{"compound": "gas-phase dissociation tBuCOOH → (CH3)2CC(O)OH + CH3", "system": "parent molecule: pivalic acid", "method": "B2GP-PLYP-D3(BJ)//ωB97X-D3(BJ)", "remark": "not checked against measurements", "bond dissociation energy at 0 K [eV]": 3.23}
{"compound": "gas-phase dissociation Al(OEt)3 → Al(OEt)2 + OEt", "method": "PBE0-D3(BJ)//ωB97X-D3(BJ)", "remark": "not checked against measurements; a structure keeps a stray imaginary mode", "bond dissociation energy at 0 K [eV]": 4.59}
{"compound": "the gas-phase dissociation Hhfac → CF3C(OH)CC(O)CF3 + H", "system": "parent molecule: hexafluoroacetylacetone (enol)", "method": "ωB97M-V//ωB97X-D3(BJ)", "remark": "not checked against measurements", "bond dissociation energy at 0 K [eV]": 5.13}
{"compound": "gas-phase HfCl3Br fragmenting into HfCl3 and atomic bromine", "method": "PBE0-D3(BJ)//ωB97X-D3(BJ)", "remark": "not checked against measurements", "bond dissociation energy at 0 K [eV]": 4.51}
{"compound": "gas-phase SiHBr fragmenting into SiH and atomic bromine", "method": "CCSD(T)//ωB97X-D3(BJ)", "remark": "not checked against measurements", "bond dissociation energy at 0 K [eV]": 3.69}
{"compound": "gas-phase PFCl2 fragmenting into PCl2 and atomic fluorine", "method": "CCSD(T)//ωB97X-D3(BJ)", "remark": "not checked against measurements", "bond dissociation energy at 0 K [eV]": 5.00}
{"compound": "the gas-phase dissociation HfCl(OH) → HfCl + OH", "method": "ωB97M-V//ωB97X-D3(BJ)", "remark": "not checked against measurements; the spin-orbit correction may lower a closed shell slightly too much", "bond dissociation energy at 0 K [eV]": 5.76}
{"compound": "cleavage of the SiOCl–OH bond in gas-phase SiOCl(OH)", "method": "B2GP-PLYP-D3(BJ)//ωB97X-D3(BJ)", "remark": "not checked against measurements", "bond dissociation energy at 0 K [eV]": 5.20}
{"compound": "gas-phase dissociation NiCl2(NMe3) → NiCl(NMe3) + Cl", "method": "B2GP-PLYP-D3(BJ)//ωB97X-D3(BJ)", "remark": "not checked against measurements", "bond dissociation energy at 0 K [eV]": 2.89}
{"compound": "gas-phase BBrI fragmenting into BBr and atomic iodine", "method": "ωB97M-V//ωB97X-D3(BJ)", "remark": "not checked against measurements", "bond dissociation energy at 0 K [eV]": 1.79}
{"compound": "gas-phase dissociation SiCl2(OMe) → SiCl(OMe) + Cl", "method": "CCSD(T)//ωB97X-D3(BJ)", "remark": "not checked against measurements", "bond dissociation energy at 0 K [eV]": 2.63}
{"compound": "gas-phase GeCl(NH2)2 fragmenting into Ge(NH2)2 and atomic chlorine", "method": "CCSD(T)//ωB97X-D3(BJ)", "remark": "not checked against measurements", "bond dissociation energy at 0 K [eV]": 1.96}
{"compound": "gas-phase FeBr(CO)4 fragmenting into Fe(CO)4 and atomic bromine", "method": "PBE0-D3(BJ)//ωB97X-D3(BJ)", "remark": "not checked against measurements; a ground state's spin is unsure", "bond dissociation energy at 0 K [eV]": 2.65}
{"compound": "cleavage of the YCl3–NH3 bond in gas-phase YCl3(NH3)", "method": "r²SCAN-D4//ωB97X-D3(BJ)", "remark": "not checked against measurements", "bond dissociation energy at 0 K [eV]": 1.46}
{"compound": "the gas-phase dissociation Hf(MeCp)Me(OMe) → Hf(MeCp)Me + OCH3", "method": "ωB97M-V//ωB97X-D3(BJ)", "remark": "not checked against measurements; spin-contaminated", "bond dissociation energy at 0 K [eV]": 5.16}
{"compound": "gas-phase dissociation GeH2(PMe3) → GeH(PMe3) + H", "method": "ωB97M-V//ωB97X-D3(BJ)", "remark": "not checked against measurements", "bond dissociation energy at 0 K [eV]": 2.96}
{"compound": "the gas-phase dissociation ZnH(vinyl) → ZnH + C2H3", "method": "PBE0-D3(BJ)//ωB97X-D3(BJ)", "remark": "not checked against measurements", "bond dissociation energy at 0 K [eV]": 3.31}
{"compound": "gas-phase dissociation SiH(OEt)2 → SiH(OEt) + OEt", "method": "CCSD(T)//ωB97X-D3(BJ)", "remark": "not checked against measurements; a structure keeps a stray imaginary mode", "bond dissociation energy at 0 K [eV]": 3.32}
{"compound": "gas-phase dissociation GaH2(SiMe3) → GaH(SiMe3) + H", "method": "CCSD(T)//ωB97X-D3(BJ)", "remark": "not checked against measurements", "bond dissociation energy at 0 K [eV]": 3.32}
{"compound": "gas-phase dissociation Hnacnac → CH3NHC(CH2)CHC(CH3)NCH3 + H", "system": "parent molecule: N,N'-dimethyl-2,4-pentanediimine (enamine)", "method": "PBE0-D3(BJ)//ωB97X-D3(BJ)", "remark": "not checked against measurements", "bond dissociation energy at 0 K [eV]": 3.58}
{"compound": "cleavage of the Zr(NCO)3–NCO bond in gas-phase Zr(NCO)4", "method": "r²SCAN-D4//ωB97X-D3(BJ)", "remark": "not checked against measurements", "bond dissociation energy at 0 K [eV]": 5.07}
{"compound": "gas-phase dissociation HfCp(OH)3 → Hf(OH)3 + Cp", "method": "B2GP-PLYP-D3(BJ)//ωB97X-D3(BJ)", "remark": "not checked against measurements", "bond dissociation energy at 0 K [eV]": 4.25}
{"compound": "cleavage of the Ru(CO)4–C2H4 bond in gas-phase Ru(C2H4)(CO)4", "method": "B2GP-PLYP-D3(BJ)//ωB97X-D3(BJ)", "remark": "not checked against measurements", "bond dissociation energy at 0 K [eV]": 1.25}
{"compound": "cleavage of the HOPHO–OH bond in gas-phase H3PO3", "system": "parent molecule: phosphonic acid", "method": "B2GP-PLYP-D3(BJ)//ωB97X-D3(BJ)", "remark": "not checked against measurements", "bond dissociation energy at 0 K [eV]": 5.00}